Relaxed structures from a DFT study of these cases:
- Mo(CO)6 adsorbed on α-cristobalite SiO2(101) with 4.9 Si-H per nm²
- the reaction Mo(CO)6 → Mo(CO)5* + CO on α-cristobalite SiO2(101) with 4.9 Si-H per nm²

They can include metastable forms and reference structures, such as a clean host or a free molecule. Learned potentials proposed many of the starting structures, and made any amorphous part.

A slab (C6H16MoO62Si32), relaxed in r2SCAN+rVV10 with the first 40 atoms held:
117
Lattice="12.8567 0 0 -2.0524 12.6918 0 0 0 30" pbc="T T F"
H 7.08 2.814 6
H 3.353 5.987 6
H -0.375 9.16 6
H 8.755 12.333 6
H 1.73 0.184 6.474
H 10.859 3.357 6.474
H 7.132 6.53 6.474
H 3.405 9.703 6.474
O 5.86 1.102 7.332
O 2.133 4.275 7.332
O 11.262 7.448 7.332
O 7.535 10.621 7.332
Si 6.589 2.542 7.355
Si 2.862 5.715 7.355
Si -0.866 8.888 7.355
Si 8.264 12.061 7.355
Si 2.254 0.294 7.843
O 9.266 0.518 7.774
Si 11.383 3.467 7.843
O 5.539 3.691 7.774
Si 7.656 6.64 7.843
O 1.812 6.864 7.774
Si 3.929 9.813 7.843
O 10.942 10.037 7.774
O 0 2.816 7.898
O 9.129 5.989 7.898
O 5.402 9.162 7.898
O 1.675 12.335 7.898
Si 5.232 0.017 8.345
O 2.383 1.84 8.29
Si 1.505 3.19 8.345
O 11.512 5.013 8.29
Si 10.634 6.363 8.345
O 7.785 8.186 8.29
Si 6.907 9.536 8.345
O 4.058 11.358 8.29
O 7.806 2.577 8.414
O 4.078 5.75 8.414
O 0.351 8.923 8.414
O 9.48 12.096 8.414
Si 9.104 1.72 8.844
Si 5.376 4.892 8.845
Si 1.65 8.066 8.844
Si 10.778 11.238 8.845
O 10.409 2.673 8.866
O 6.681 5.846 8.865
O 2.953 9.02 8.865
O -0.775 12.193 8.865
O 5.266 0.645 9.835
O 1.533 3.808 9.839
O 10.661 6.983 9.838
O 6.943 10.166 9.833
O 8.902 1.134 10.332
O 5.173 4.299 10.33
O 1.449 7.47 10.328
O 10.574 10.641 10.328
Si 4.7 0.361 11.317
O 0.228 2.105 11.341
Si 0.978 3.537 11.33
O 9.383 5.26 11.342
Si 10.113 6.703 11.33
O 5.646 8.433 11.302
Si 6.384 9.87 11.316
O 1.893 11.624 11.305
O 3.664 1.523 11.739
O -0.058 4.702 11.747
O 9.059 7.852 11.749
O 5.327 11.016 11.736
Si 9.508 1.268 11.823
Si 5.785 4.445 11.818
Si 2.065 7.625 11.813
Si -1.672 10.784 11.818
O 10.977 0.605 11.901
O 7.254 3.778 11.884
O 3.531 6.954 11.887
O -0.203 10.118 11.89
O 2.215 9.179 12.235
O -1.526 12.336 12.249
Si 12.486 0.988 12.35
O 9.644 2.81 12.293
O 5.936 5.995 12.253
Si 5.04 7.34 12.333
Si 1.305 10.515 12.33
O 5.903 0.373 12.397
O 2.186 3.565 12.404
Si 8.755 4.164 12.356
O 11.324 6.751 12.398
O 7.585 9.903 12.395
O 8.52 0.479 12.825
Si 3.5 2.716 12.829
O 4.797 3.681 12.836
Si -0.219 5.902 12.831
O 1.081 6.865 12.836
Si 8.897 9.055 12.831
O 10.203 10.009 12.832
Si 5.163 12.215 12.816
H 12.522 1.489 13.732
H 8.771 4.685 13.732
H 5.076 7.87 13.704
H 1.344 11.035 13.706
H 3.32 2.177 14.181
H -0.393 5.382 14.186
H 8.713 8.523 14.184
H 4.991 11.686 14.175
O 6.93 2.234 14.862
O 8.352 11.74 14.886
O 11.191 3.438 15.506
C 7.766 1.876 15.552
C 7.916 12.548 15.563
C 10.5 2.669 15.991
Mo 9.248 1.292 16.848
C 5.919 12.594 17.666
O 5.205 11.821 18.108
C 10.717 0.768 18.186
C 8.585 2.712 18.174
O 11.532 0.485 18.932
O 8.223 3.505 18.91

A slab (C6H16MoO62Si32), relaxed in r2SCAN+rVV10 with the first 40 atoms held:
117
Lattice="12.8567 0 0 -2.0524 12.6918 0 0 0 30" pbc="T T F"
H 7.08 2.814 6
H 3.353 5.987 6
H -0.375 9.16 6
H 8.755 12.333 6
H 1.73 0.184 6.474
H 10.859 3.357 6.474
H 7.132 6.53 6.474
H 3.405 9.703 6.474
O 5.86 1.102 7.332
O 2.133 4.275 7.332
O 11.262 7.448 7.332
O 7.535 10.621 7.332
Si 6.589 2.542 7.355
Si 2.862 5.715 7.355
Si -0.866 8.888 7.355
Si 8.264 12.061 7.355
Si 2.254 0.294 7.843
O 9.266 0.518 7.774
Si 11.383 3.467 7.843
O 5.539 3.691 7.774
Si 7.656 6.64 7.843
O 1.812 6.864 7.774
Si 3.929 9.813 7.843
O 10.942 10.037 7.774
O 0 2.816 7.898
O 9.129 5.989 7.898
O 5.402 9.162 7.898
O 1.675 12.335 7.898
Si 5.232 0.017 8.345
O 2.383 1.84 8.29
Si 1.505 3.19 8.345
O 11.512 5.013 8.29
Si 10.634 6.363 8.345
O 7.785 8.186 8.29
Si 6.907 9.536 8.345
O 4.058 11.358 8.29
O 7.806 2.577 8.414
O 4.078 5.75 8.414
O 0.351 8.923 8.414
O 9.48 12.096 8.414
Si 9.104 1.719 8.845
Si 5.377 4.894 8.843
Si 1.649 8.065 8.845
Si 10.779 11.238 8.844
O 10.408 2.673 8.865
O 6.681 5.846 8.866
O 2.954 9.019 8.865
O -0.774 12.193 8.865
O 5.268 0.645 9.834
O 1.539 3.817 9.835
O 10.664 6.982 9.839
O 6.934 10.156 9.838
O 8.9 1.125 10.33
O 5.171 4.307 10.331
O 1.446 7.472 10.33
O 10.577 10.643 10.328
Si 4.708 0.349 11.317
O 0.222 2.101 11.307
Si 0.974 3.532 11.318
O 9.361 5.272 11.334
Si 10.108 6.706 11.328
O 5.653 8.43 11.335
Si 6.383 9.873 11.328
O 1.916 11.604 11.303
O 3.651 1.495 11.737
O -0.064 4.692 11.74
O 9.068 7.868 11.743
O 5.329 11.02 11.749
Si 9.509 1.265 11.82
Si 5.78 4.44 11.82
Si 2.057 7.617 11.819
Si -1.666 10.794 11.815
O 10.979 0.602 11.892
O 7.249 3.779 11.891
O 3.526 6.951 11.887
O -0.199 10.125 11.889
O -1.518 12.348 12.241
Si 12.487 0.996 12.333
O 9.651 2.816 12.259
Si 8.756 4.162 12.347
O 5.916 5.982 12.291
O 2.206 9.167 12.255
Si 1.309 10.512 12.334
O 5.908 0.381 12.397
O 2.177 3.546 12.397
O 11.313 6.735 12.404
Si 5.028 7.336 12.354
O 7.593 9.917 12.398
O 8.528 0.484 12.831
Si 3.489 2.695 12.816
O 4.795 3.65 12.824
Si -0.228 5.887 12.829
O 1.068 6.852 12.836
Si 8.905 9.067 12.829
O 10.205 10.03 12.836
Si 5.168 12.224 12.831
H 12.527 1.517 13.708
H 8.784 4.676 13.726
H 5.051 7.862 13.728
H 1.346 11.043 13.705
H 3.318 2.168 14.176
H -0.408 5.348 14.181
H 8.729 8.539 14.182
H 4.984 11.693 14.185
O 6.799 2.309 14.823
O 3.263 5.446 14.847
C 6.319 3.075 15.52
C 4.078 5.058 15.546
O 7.484 6.678 15.754
C 6.783 5.868 16.151
Mo 5.521 4.415 16.86
C 4.247 2.944 17.525
O 3.538 2.124 17.879
C 6.945 3.832 18.22
C 4.776 5.719 18.26
O 7.739 3.519 18.978
O 4.369 6.437 19.048

A slab (C6H16MoO62Si32), relaxed in r2SCAN+rVV10 with the first 40 atoms held:
117
Lattice="12.8567 0 0 -2.0524 12.6918 0 0 0 30" pbc="T T F"
H 7.08 2.814 6
H 3.353 5.987 6
H -0.375 9.16 6
H 8.755 12.333 6
H 1.73 0.184 6.474
H 10.859 3.357 6.474
H 7.132 6.53 6.474
H 3.405 9.703 6.474
O 5.86 1.102 7.332
O 2.133 4.275 7.332
O 11.262 7.448 7.332
O 7.535 10.621 7.332
Si 6.589 2.542 7.355
Si 2.862 5.715 7.355
Si -0.866 8.888 7.355
Si 8.264 12.061 7.355
Si 2.254 0.294 7.843
O 9.266 0.518 7.774
Si 11.383 3.467 7.843
O 5.539 3.691 7.774
Si 7.656 6.64 7.843
O 1.812 6.864 7.774
Si 3.929 9.813 7.843
O 10.942 10.037 7.774
O 0 2.816 7.898
O 9.129 5.989 7.898
O 5.402 9.162 7.898
O 1.675 12.335 7.898
Si 5.232 0.017 8.345
O 2.383 1.84 8.29
Si 1.505 3.19 8.345
O 11.512 5.013 8.29
Si 10.634 6.363 8.345
O 7.785 8.186 8.29
Si 6.907 9.536 8.345
O 4.058 11.358 8.29
O 7.806 2.577 8.414
O 4.078 5.75 8.414
O 0.351 8.923 8.414
O 9.48 12.096 8.414
Si 9.104 1.719 8.845
Si 5.376 4.893 8.845
Si 1.649 8.065 8.845
Si 10.778 11.238 8.846
O 10.408 2.672 8.865
O 6.68 5.846 8.865
O 2.953 9.019 8.865
O -0.774 12.192 8.865
O 5.264 0.64 9.837
O 1.543 3.823 9.833
O 10.67 6.986 9.836
O 6.935 10.165 9.833
O 8.899 1.128 10.332
O 5.172 4.298 10.329
O 1.443 7.471 10.329
O 10.575 10.646 10.332
Si 4.701 0.366 11.323
O 0.216 2.107 11.282
Si 0.97 3.538 11.312
O 9.344 5.287 11.322
Si 10.104 6.714 11.322
O 5.614 8.46 11.316
Si 6.373 9.888 11.319
O 1.898 11.626 11.326
O 3.66 1.53 11.732
O -0.072 4.697 11.731
O 9.073 7.884 11.73
O 5.34 11.055 11.736
Si 9.5 1.287 11.823
Si 5.775 4.455 11.82
Si 2.049 7.622 11.819
Si -1.678 10.801 11.824
O 10.966 0.615 11.91
O 7.24 3.784 11.906
O 3.516 6.954 11.899
O -0.211 10.134 11.91
O 9.651 2.84 12.248
O 5.926 6.009 12.243
O 2.195 9.174 12.247
O -1.533 12.357 12.246
Si 12.482 1.011 12.318
Si 8.749 4.181 12.347
Si 5.024 7.35 12.339
Si 1.301 10.52 12.349
O 5.902 0.398 12.404
O 2.161 3.553 12.405
O 11.305 6.736 12.404
O 7.577 9.907 12.392
O 8.511 0.528 12.846
Si 3.488 2.719 12.825
O 4.777 3.696 12.835
Si -0.236 5.887 12.825
O 1.061 6.854 12.835
Si 8.893 9.07 12.826
O 10.187 10.044 12.846
Si 5.167 12.244 12.829
H 12.539 1.555 13.681
H 8.785 4.7 13.721
H 5.065 7.867 13.715
H 1.347 11.033 13.725
H 3.315 2.18 14.177
H -0.41 5.345 14.176
H 8.716 8.517 14.172
H 4.984 11.704 14.18
O 8.039 11.382 14.991
O 10.845 3.12 15.449
O 1.51 0.088 15.502
C 8.598 12.034 15.743
C 11.146 2.186 16.033
C 0.533 0.254 16.068
Mo 11.638 0.508 17.113
C 9.89 0.724 18.171
C 10.034 11.523 18.211
C -0.236 1.682 18.484
O 8.916 0.841 18.754
O 10.28 10.59 18.821
O 0.307 2.339 19.243

A slab (C6H16MoO62Si32), relaxed in r2SCAN+rVV10 with the first 40 atoms held:
117
Lattice="12.8567 0 0 -2.0524 12.6918 0 0 0 30" pbc="T T F"
H 7.08 2.814 6
H 3.353 5.987 6
H -0.375 9.16 6
H 8.755 12.333 6
H 1.73 0.184 6.474
H 10.859 3.357 6.474
H 7.132 6.53 6.474
H 3.405 9.703 6.474
O 5.86 1.102 7.332
O 2.133 4.275 7.332
O 11.262 7.448 7.332
O 7.535 10.621 7.332
Si 6.589 2.542 7.355
Si 2.862 5.715 7.355
Si -0.866 8.888 7.355
Si 8.264 12.061 7.355
Si 2.254 0.294 7.843
O 9.266 0.518 7.774
Si 11.383 3.467 7.843
O 5.539 3.691 7.774
Si 7.656 6.64 7.843
O 1.812 6.864 7.774
Si 3.929 9.813 7.843
O 10.942 10.037 7.774
O 0 2.816 7.898
O 9.129 5.989 7.898
O 5.402 9.162 7.898
O 1.675 12.335 7.898
Si 5.232 0.017 8.345
O 2.383 1.84 8.29
Si 1.505 3.19 8.345
O 11.512 5.013 8.29
Si 10.634 6.363 8.345
O 7.785 8.186 8.29
Si 6.907 9.536 8.345
O 4.058 11.358 8.29
O 7.806 2.577 8.414
O 4.078 5.75 8.414
O 0.351 8.923 8.414
O 9.48 12.096 8.414
Si 9.104 1.719 8.845
Si 5.377 4.894 8.844
Si 1.649 8.065 8.845
Si 10.779 11.238 8.844
O 10.408 2.673 8.865
O 6.681 5.847 8.866
O 2.954 9.019 8.865
O -0.774 12.193 8.865
O 5.267 0.645 9.834
O 1.539 3.817 9.835
O 10.663 6.982 9.839
O 6.934 10.157 9.838
O 8.9 1.123 10.329
O 5.173 4.307 10.332
O 1.447 7.472 10.33
O 10.577 10.642 10.328
Si 4.708 0.349 11.317
O 0.223 2.103 11.309
Si 0.974 3.533 11.318
O 9.362 5.273 11.338
Si 10.109 6.707 11.329
O 5.656 8.43 11.334
Si 6.384 9.874 11.327
O 1.916 11.605 11.304
O 3.652 1.496 11.738
O -0.063 4.693 11.74
O 9.07 7.87 11.745
O 5.329 11.02 11.749
Si 9.51 1.263 11.819
Si 5.782 4.44 11.82
Si 2.059 7.617 11.819
Si -1.665 10.795 11.815
O 10.98 0.6 11.89
O 7.251 3.778 11.894
O 3.528 6.952 11.886
O -0.198 10.124 11.889
O -1.515 12.348 12.239
Si 12.487 0.995 12.333
O 9.653 2.815 12.255
Si 8.759 4.16 12.348
O 5.918 5.982 12.291
O 2.208 9.167 12.255
Si 1.31 10.512 12.334
O 5.91 0.381 12.396
O 2.179 3.548 12.397
O 11.316 6.738 12.404
Si 5.03 7.337 12.353
O 7.594 9.919 12.397
O 8.529 0.483 12.83
Si 3.49 2.697 12.816
O 4.797 3.65 12.824
Si -0.227 5.888 12.829
O 1.071 6.851 12.836
Si 8.906 9.069 12.83
O 10.207 10.032 12.836
Si 5.169 12.224 12.83
H 12.526 1.514 13.708
H 8.788 4.668 13.729
H 5.055 7.864 13.727
H 1.346 11.042 13.706
H 3.318 2.171 14.177
H -0.407 5.349 14.181
H 8.728 8.544 14.184
H 4.985 11.693 14.184
O 6.749 2.252 14.84
O 3.301 5.475 14.849
C 6.299 3.042 15.531
C 4.121 5.089 15.544
O 7.606 6.603 15.709
C 6.873 5.827 16.113
Mo 5.562 4.433 16.854
C 4.245 3.027 17.57
O 3.512 2.244 17.959
C 6.976 3.821 18.211
C 4.883 5.796 18.23
O 7.761 3.483 18.967
O 4.516 6.553 19.002

A slab (C6H16MoO62Si32), relaxed in r2SCAN+rVV10 with the first 40 atoms held:
117
Lattice="12.8567 0 0 -2.0524 12.6918 0 0 0 30" pbc="T T F"
H 7.08 2.814 6
H 3.353 5.987 6
H -0.375 9.16 6
H 8.755 12.333 6
H 1.73 0.184 6.474
H 10.859 3.357 6.474
H 7.132 6.53 6.474
H 3.405 9.703 6.474
O 5.86 1.102 7.332
O 2.133 4.275 7.332
O 11.262 7.448 7.332
O 7.535 10.621 7.332
Si 6.589 2.542 7.355
Si 2.862 5.715 7.355
Si -0.866 8.888 7.355
Si 8.264 12.061 7.355
Si 2.254 0.294 7.843
O 9.266 0.518 7.774
Si 11.383 3.467 7.843
O 5.539 3.691 7.774
Si 7.656 6.64 7.843
O 1.812 6.864 7.774
Si 3.929 9.813 7.843
O 10.942 10.037 7.774
O 0 2.816 7.898
O 9.129 5.989 7.898
O 5.402 9.162 7.898
O 1.675 12.335 7.898
Si 5.232 0.017 8.345
O 2.383 1.84 8.29
Si 1.505 3.19 8.345
O 11.512 5.013 8.29
Si 10.634 6.363 8.345
O 7.785 8.186 8.29
Si 6.907 9.536 8.345
O 4.058 11.358 8.29
O 7.806 2.577 8.414
O 4.078 5.75 8.414
O 0.351 8.923 8.414
O 9.48 12.096 8.414
Si 9.104 1.719 8.846
Si 5.376 4.892 8.845
Si 1.649 8.066 8.844
Si 10.778 11.238 8.845
O 10.408 2.673 8.866
O 6.681 5.846 8.865
O 2.953 9.019 8.865
O -0.774 12.192 8.865
O 5.26 0.646 9.833
O 1.537 3.814 9.837
O 10.672 6.995 9.833
O 6.942 10.158 9.837
O 8.901 1.129 10.334
O 5.171 4.302 10.332
O 1.447 7.471 10.329
O 10.572 10.644 10.328
Si 4.694 0.368 11.317
O 0.217 2.109 11.321
Si 0.969 3.539 11.321
O 9.339 5.282 11.284
Si 10.096 6.712 11.312
O 5.614 8.461 11.323
Si 6.375 9.887 11.322
O 1.882 11.633 11.312
O 3.662 1.537 11.734
O -0.07 4.704 11.73
O 9.055 7.873 11.728
O 5.344 11.058 11.728
Si 9.501 1.284 11.826
Si 5.769 4.46 11.824
Si 2.046 7.629 11.821
Si -1.681 10.796 11.819
O 10.967 0.617 11.917
O 7.235 3.787 11.914
O 3.511 6.958 11.913
O -0.214 10.127 11.901
O 9.645 2.84 12.249
O 5.923 6.013 12.249
O 2.196 9.183 12.243
O -1.534 12.349 12.245
Si 12.481 1.004 12.348
Si 8.75 4.186 12.32
Si 5.021 7.355 12.349
Si 1.294 10.525 12.338
O 5.897 0.385 12.392
O 2.168 3.567 12.405
O 11.286 6.725 12.406
O 7.574 9.908 12.406
O 8.507 0.528 12.847
Si 3.487 2.724 12.828
O 4.776 3.703 12.844
Si -0.243 5.892 12.824
O 1.046 6.871 12.834
Si 8.891 9.061 12.825
O 10.186 10.03 12.835
Si 5.162 12.243 12.825
H 12.535 1.518 13.724
H 8.806 4.73 13.684
H 5.064 7.873 13.724
H 1.337 11.044 13.713
H 3.307 2.181 14.178
H -0.414 5.352 14.176
H 8.719 8.517 14.175
H 4.986 11.689 14.171
O 6.35 1.885 14.952
O 10.677 3.207 15.452
O 7.216 6.274 15.576
C 6.939 2.495 15.716
C 9.707 3.351 16.036
C 7.501 5.312 16.12
Mo 7.973 3.577 17.117
C 8.407 1.838 18.121
C 6.249 3.768 18.218
C 9.006 4.657 18.529
O 8.642 0.87 18.676
O 5.29 3.866 18.827
O 9.582 5.254 19.312

A slab (C6H16MoO62Si32), relaxed in r2SCAN+rVV10 with the first 40 atoms held:
117
Lattice="12.8567 0 0 -2.0524 12.6918 0 0 0 30" pbc="T T F"
H 7.08 2.814 6
H 3.353 5.987 6
H -0.375 9.16 6
H 8.755 12.333 6
H 1.73 0.184 6.474
H 10.859 3.357 6.474
H 7.132 6.53 6.474
H 3.405 9.703 6.474
O 5.86 1.102 7.332
O 2.133 4.275 7.332
O 11.262 7.448 7.332
O 7.535 10.621 7.332
Si 6.589 2.542 7.355
Si 2.862 5.715 7.355
Si -0.866 8.888 7.355
Si 8.264 12.061 7.355
Si 2.254 0.294 7.843
O 9.266 0.518 7.774
Si 11.383 3.467 7.843
O 5.539 3.691 7.774
Si 7.656 6.64 7.843
O 1.812 6.864 7.774
Si 3.929 9.813 7.843
O 10.942 10.037 7.774
O 0 2.816 7.898
O 9.129 5.989 7.898
O 5.402 9.162 7.898
O 1.675 12.335 7.898
Si 5.232 0.017 8.345
O 2.383 1.84 8.29
Si 1.505 3.19 8.345
O 11.512 5.013 8.29
Si 10.634 6.363 8.345
O 7.785 8.186 8.29
Si 6.907 9.536 8.345
O 4.058 11.358 8.29
O 7.806 2.577 8.414
O 4.078 5.75 8.414
O 0.351 8.923 8.414
O 9.48 12.096 8.414
Si 9.104 1.719 8.845
Si 5.376 4.894 8.843
Si 1.649 8.065 8.845
Si 10.778 11.238 8.845
O 10.408 2.673 8.865
O 6.681 5.846 8.866
O 2.954 9.019 8.865
O -0.774 12.193 8.865
O 5.267 0.644 9.835
O 1.539 3.816 9.836
O 10.666 6.983 9.838
O 6.936 10.159 9.837
O 8.9 1.125 10.33
O 5.169 4.307 10.331
O 1.445 7.471 10.33
O 10.576 10.642 10.328
Si 4.711 0.343 11.318
O 0.237 2.092 11.312
Si 0.981 3.526 11.32
O 9.379 5.259 11.332
Si 10.115 6.699 11.328
O 5.664 8.418 11.321
Si 6.387 9.865 11.325
O 1.921 11.598 11.303
O 3.653 1.486 11.744
O -0.061 4.681 11.747
O 9.068 7.852 11.749
Si 9.512 1.258 11.82
Si 5.785 4.436 11.817
Si 2.061 7.612 11.818
Si -1.666 10.786 11.816
O 5.327 11.005 11.754
O 10.985 0.6 11.884
O 7.256 3.779 11.878
O 3.532 6.951 11.878
O -0.198 10.119 11.885
O -1.518 12.338 12.249
Si 12.491 0.989 12.334
O 9.65 2.807 12.269
Si 8.761 4.157 12.345
O 5.918 5.976 12.295
Si 5.034 7.334 12.346
O 2.207 9.161 12.259
Si 1.31 10.506 12.334
O 5.915 0.374 12.395
O 2.189 3.547 12.396
O 11.324 6.733 12.401
O 7.597 9.907 12.396
O 8.537 0.465 12.827
Si 3.496 2.691 12.818
O 4.807 3.638 12.822
Si -0.222 5.881 12.831
O 1.078 6.84 12.835
Si 8.906 9.055 12.83
O 10.209 10.015 12.834
Si 5.172 12.214 12.83
H 12.525 1.511 13.709
H 8.781 4.678 13.721
H 5.06 7.872 13.715
H 1.343 11.039 13.704
H 3.322 2.171 14.181
H -0.405 5.348 14.185
H 8.724 8.529 14.184
H 4.986 11.689 14.187
O 6.866 2.33 14.786
O 3.391 5.541 14.82
C 6.372 3.072 15.5
C 4.177 5.107 15.525
O 7.626 6.62 15.976
C 6.884 5.815 16.297
Mo 5.544 4.365 16.866
C 4.191 2.907 17.382
O 3.432 2.097 17.648
C 6.87 3.654 18.264
C 4.764 5.619 18.293
O 7.602 3.265 19.049
O 4.335 6.31 19.093

A slab (C5H16MoO61Si32), relaxed in r2SCAN+rVV10 with the first 40 atoms held:
115
Lattice="12.8567 0 0 -2.0524 12.6918 0 0 0 30" pbc="T T F"
H 7.08 2.814 6
H 3.353 5.987 6
H -0.375 9.16 6
H 8.755 12.333 6
H 1.73 0.184 6.474
H 10.859 3.357 6.474
H 7.132 6.53 6.474
H 3.405 9.703 6.474
O 5.86 1.102 7.332
O 2.133 4.275 7.332
O 11.262 7.448 7.332
O 7.535 10.621 7.332
Si 6.589 2.542 7.355
Si 2.862 5.715 7.355
Si -0.866 8.888 7.355
Si 8.264 12.061 7.355
Si 2.254 0.294 7.843
O 9.266 0.518 7.774
Si 11.383 3.467 7.843
O 5.539 3.691 7.774
Si 7.656 6.64 7.843
O 1.812 6.864 7.774
Si 3.929 9.813 7.843
O 10.942 10.037 7.774
O 0 2.816 7.898
O 9.129 5.989 7.898
O 5.402 9.162 7.898
O 1.675 12.335 7.898
Si 5.232 0.017 8.345
O 2.383 1.84 8.29
Si 1.505 3.19 8.345
O 11.512 5.013 8.29
Si 10.634 6.363 8.345
O 7.785 8.186 8.29
Si 6.907 9.536 8.345
O 4.058 11.358 8.29
O 7.806 2.577 8.414
O 4.078 5.75 8.414
O 0.351 8.923 8.414
O 9.48 12.096 8.414
Si 5.376 4.893 8.844
Si 1.65 8.067 8.844
Si 10.779 11.238 8.843
Si 9.101 1.714 8.856
O 10.406 2.668 8.868
O 6.68 5.846 8.864
O 2.953 9.022 8.863
O -0.774 12.193 8.865
O 5.25 0.666 9.823
O 1.532 3.824 9.833
O 10.662 7.004 9.829
O 6.979 10.155 9.831
O 5.166 4.306 10.329
O 1.452 7.481 10.33
O 10.575 10.643 10.325
O 8.903 1.119 10.357
Si 4.698 0.443 11.319
O 0.18 2.161 11.321
Si 0.95 3.586 11.319
O 9.305 5.342 11.312
Si 10.084 6.76 11.315
Si 6.398 9.945 11.315
O 5.586 8.553 11.374
O 1.922 11.695 11.386
O 5.408 11.19 11.616
O 3.667 1.609 11.725
O -0.074 4.768 11.712
O 9.052 7.937 11.714
Si 9.514 1.328 11.842
Si 5.758 4.503 11.821
Si 2.051 7.664 11.82
Si -1.665 10.822 11.808
O 7.215 3.814 11.922
O 3.516 6.993 11.917
O -0.191 10.17 11.884
O 10.967 0.654 11.976
O 9.628 2.892 12.2
O 5.934 6.067 12.197
O 2.216 9.223 12.22
O -1.522 12.384 12.198
Si 8.723 4.233 12.335
O 5.947 0.522 12.352
Si 12.503 1.036 12.355
O 2.14 3.606 12.411
O 11.28 6.779 12.4
Si 5.021 7.395 12.36
O 7.583 9.983 12.414
Si 1.308 10.556 12.362
Si 3.473 2.786 12.834
O 4.747 3.781 12.846
Si -0.247 5.947 12.823
O 1.041 6.928 12.834
Si 8.899 9.115 12.825
O 10.206 10.064 12.832
Si 5.152 12.293 12.765
O 8.53 0.575 12.939
H -0.242 1.528 13.732
H 8.779 4.737 13.713
H 5.071 7.863 13.752
H 1.327 11.029 13.753
H 4.886 11.633 14.038
H 3.307 2.223 14.176
H -0.405 5.409 14.171
H 8.712 8.563 14.169
C 10.288 2.553 15.044
O 11.01 3.444 15.071
O 9.525 11.72 15.299
C 8.613 12.412 15.293
Mo 9.053 0.974 15.364
C 7.428 2.228 15.409
O 6.532 2.937 15.458
C 5.904 12.137 16.168
O 5.358 11.328 16.767
C 9.437 1.365 17.229
O 9.67 1.604 18.331

A slab (C5H16MoO61Si32), relaxed in r2SCAN+rVV10 with the first 40 atoms held:
115
Lattice="12.8567 0 0 -2.0524 12.6918 0 0 0 30" pbc="T T F"
H 7.08 2.814 6
H 3.353 5.987 6
H -0.375 9.16 6
H 8.755 12.333 6
H 1.73 0.184 6.474
H 10.859 3.357 6.474
H 7.132 6.53 6.474
H 3.405 9.703 6.474
O 5.86 1.102 7.332
O 2.133 4.275 7.332
O 11.262 7.448 7.332
O 7.535 10.621 7.332
Si 6.589 2.542 7.355
Si 2.862 5.715 7.355
Si -0.866 8.888 7.355
Si 8.264 12.061 7.355
Si 2.254 0.294 7.843
O 9.266 0.518 7.774
Si 11.383 3.467 7.843
O 5.539 3.691 7.774
Si 7.656 6.64 7.843
O 1.812 6.864 7.774
Si 3.929 9.813 7.843
O 10.942 10.037 7.774
O 0 2.816 7.898
O 9.129 5.989 7.898
O 5.402 9.162 7.898
O 1.675 12.335 7.898
Si 5.232 0.017 8.345
O 2.383 1.84 8.29
Si 1.505 3.19 8.345
O 11.512 5.013 8.29
Si 10.634 6.363 8.345
O 7.785 8.186 8.29
Si 6.907 9.536 8.345
O 4.058 11.358 8.29
O 7.806 2.577 8.414
O 4.078 5.75 8.414
O 0.351 8.923 8.414
O 9.48 12.096 8.414
Si 5.375 4.893 8.845
Si 1.65 8.066 8.844
Si 10.78 11.239 8.843
Si 9.101 1.714 8.856
O 10.406 2.668 8.869
O 6.68 5.846 8.865
O 2.953 9.022 8.864
O -0.774 12.193 8.865
O 5.246 0.667 9.821
O 1.542 3.834 9.828
O 10.661 6.997 9.832
O 6.974 10.157 9.831
O 5.162 4.305 10.329
O 1.452 7.48 10.331
O 10.579 10.647 10.327
O 8.902 1.12 10.358
Si 4.715 0.438 11.322
O 0.211 2.146 11.293
Si 0.965 3.578 11.312
O 9.324 5.32 11.321
Si 10.093 6.744 11.32
Si 6.402 9.93 11.317
O 5.604 8.529 11.366
O 1.956 11.682 11.402
O 5.398 11.157 11.639
O 3.672 1.59 11.74
O -0.071 4.746 11.716
O 9.056 7.915 11.725
Si 9.525 1.312 11.84
Si 5.763 4.491 11.818
Si 2.056 7.651 11.82
Si -1.656 10.819 11.809
O 10.987 0.653 11.947
O 7.221 3.803 11.903
O 3.523 6.982 11.907
O -0.179 10.173 11.876
O 9.626 2.871 12.227
O 5.939 6.051 12.206
O 2.218 9.207 12.232
O -1.514 12.379 12.211
O 5.981 0.538 12.332
Si 12.518 1.038 12.338
Si 8.724 4.216 12.34
O 2.154 3.6 12.405
O 11.294 6.768 12.4
Si 5.027 7.382 12.357
O 7.594 9.97 12.408
Si 1.319 10.546 12.368
Si 3.48 2.776 12.84
O 4.762 3.762 12.85
Si -0.239 5.928 12.825
O 1.053 6.903 12.834
Si 8.908 9.104 12.825
O 10.218 10.05 12.826
Si 5.159 12.284 12.769
O 8.566 0.528 12.936
H -0.24 1.563 13.703
H 8.757 4.725 13.717
H 5.072 7.859 13.746
H 1.328 11.017 13.761
H 4.856 11.661 14.052
H 3.305 2.224 14.185
H -0.403 5.387 14.171
H 8.721 8.566 14.175
C 10.243 2.501 15.099
O 10.888 3.449 15.138
C 8.87 12.419 15.238
O 9.854 11.833 15.257
Mo 9.183 0.785 15.364
C 7.432 1.846 15.547
O 6.465 2.442 15.677
C 6.254 11.756 16.039
O 5.84 10.818 16.547
C 9.567 1.093 17.244
O 9.795 1.282 18.357
